| Formula | Symmetry | Case | Functional | Result | experimental value |
|---|---|---|---|---|---|
| KCu₃O₂ | No. 164 | - | HSE06 | volume 19.8 Å³ per atom | - |
| KNbO₃ | No. 38 | - | PBE | density 4.44 g/cm³; cohesive energy 5.97 eV/atom | density 4.59 g/cm³ (298 K) |
| Li2Mg(CO3)2 | P-1 | - | r2SCAN | formation energy -2.10 eV per atom | - |
| Ba₃CdTa₂O₉ | No. 164 | - | r2SCAN | net magnetic moment 0.00 μB per atom | - |
| TlPaWO₆ | No. 46 | - | r2SCAN | density 7.29 g/cm³; energy above competing phases 54 meV/atom; cohesive energy 6.38 eV/atom | - |
| CaGdIn₂ | No. 123 | - | r2SCAN | formation energy -0.58 eV per atom | - |
| AuGaBi | No. 64 | - | PBE | formation energy -0.11 eV per atom | - |
| Co₃Ni | No. 221 | double counting: fixed, kelvin: 600 | PBEsol+DMFT at 600 K with a fixed double counting | magnetic ions' share of the states at the poorer edge of the gap by DMFT, taken as 0 if there is no gap or a wide band sets it 0.0 %; mean lasting moment of the Co atoms by DMFT 0.9 μB | - |
| CsCo2ClF5 | Cc | - | r2SCAN | net magnetic moment 0.00 μB per atom | - |
| NaBa₂IrO₆ | No. 225 | - | r2SCAN | net magnetic moment 0.00 μB per atom | - |
| KMnSbCl6 | P312 | - | PBEsol | width W of the frontier d bands 0.84 eV; strongest hopping in the frontier d bands 0.041 eV; spread of the frontier d orbitals' levels 0.69 eV | - |
| NiBeSi | No. 164 | - | PBEsol | volume 10.2 Å³ per atom | - |
| Lu₂SbO₃Br₃ | No. 12 | - | HSE06 | computed band gap 3.02 eV | - |
| K₂PtAt₆ | No. 14 | - | r²SCAN+rVV10 | net magnetic moment 0.00 μB per atom | - |
| RuBeP | No. 216 | - | r2SCAN | net magnetic moment 0.00 μB per atom | - |
| YCuZnAs₂ | No. 156 | - | r2SCAN | formation energy -0.81 eV per atom | - |
| Rb2PH2 | Cm | - | an optimally tuned hybrid with spin-orbit coupling | computed band gap 3.03 eV | - |
| half-Heusler LiZnP | - | - | r²SCAN+rVV10 | formation energy -0.64 eV per atom | - |
| Ra₂ThP₂ | No. 166 | - | r²SCAN+rVV10 | net magnetic moment 0.00 μB per atom | - |
| La₅Pb₃As | No. 193 | - | r2SCAN | computed band gap 0.00 eV | - |
| CaUF₅ | No. 19 | - | r2SCAN | volume 14.4 Å³ per atom | - |
| GdTe₂O₅Cl | No. 139 | - | r²SCAN+rVV10 | net magnetic moment 0.00 μB per atom | - |
| Na₂PdP₂ | No. 61 | - | HSE06 | computed band gap 0.17 eV | - |
| NaAl₄As₃Te₂ | No. 119 | - | HSEsol | computed band gap 1.55 eV | - |